Computed values

CHGNet 0.3.0 (machine-learned potential) predicts that HgZnSSe [R3m] (+2% [0001] uniaxial strain, lateral dimensions fixed) has an E_strain of 2.259 meV per atom and a uniaxial stress (+ tensile, − compressive) of 1.266 GPa.
Stillinger-Weber (force field) gives an isolated sheet of WSeTe (strained -2% along both in-plane axes) an E_strain of 11.07 meV per atom and a mean in-plane 2D stress (positive = tensile) of -2.733 N/m.
PBE gives HfZrO4 (HZO) [I41/a] (under biaxial strain of +2% in the (001) plane) an E_strain of 14.42 meV per atom and an average in-plane stress (σxx + σyy)/2 (tensile > 0) of 10.07 GPa.
MACE-MPA-0 (machine-learned potential) gives Zr3O [P6322] (-1.5% strain applied along the [11-20] axis) an E_strain of 1.924 meV per atom and a uniaxial stress (+ tensile, − compressive) of -2.183 GPa.